Computed values

Within TM, HfAg2 in P6/mmm is found to have a heat of formation of 0.02 eV atom⁻¹.

Cd3Hg3Se5Te in P3m1 was studied in optB88-vdW (remark: doubtful: it includes the strain energy of another functional's geometry), where its heat of formation equals -0.32 eV atom⁻¹.

RbSnAlF6 in P1 was studied in r2SCAN (remark: doubtful: this method may have relaxed the cell to another structure than the given one), where its heat of formation equals -3.21 eV atom⁻¹.

Mn2OsSi in Pmmm was studied in PBEsol (remark: doubtful), where its heat of formation equals -0.25 eV atom⁻¹.

Within HSE06, Hf3InN in Pmmm (remark: doubtful: it includes the strain energy of another functional's geometry) is found to have a heat of formation of -0.81 eV atom⁻¹.

Within RPA@r2SCAN, InRhPdZn in F-43m is found to have a heat of formation of -0.56 eV atom⁻¹.

K2ThSnSeS3 in Pm was studied in PET-MAD-S 1.6+D3(BJ) (machine-learned potential), where its heat of formation equals -1.63 eV atom⁻¹.

Within r2SCAN, Ba2TiSnO6 in Fm-3m is found to have a heat of formation of -2.94 eV atom⁻¹.

Within HSE06, GaZn2Ge in R3m (remark: doubtful: it includes the strain energy of another functional's geometry) is found to have a heat of formation of 0.20 eV atom⁻¹.

Cd2Mg5O7 in R3m was studied in PBEsol, where its heat of formation equals -2.14 eV atom⁻¹.

Within r2SCAN, TaW3 in Cmcm is found to have a heat of formation of -0.09 eV atom⁻¹.

Within r2SCAN+rVV10, HfPtSi in P63mc is found to have a heat of formation of -1.09 eV atom⁻¹.

Within r2SCAN-L, Al2C in P-3m1 is found to have a heat of formation of -0.09 eV atom⁻¹.

Within r2SCAN+SOC, FrBiBr6 in R-3 is found to have a heat of formation of -0.91 eV atom⁻¹.

Within HSE06, TiRhPt in Imm2 is found to have a heat of formation of -0.86 eV atom⁻¹.

TiRuCu4 in F-43m was studied in r2SCAN+rVV10, where its heat of formation equals -0.04 eV atom⁻¹.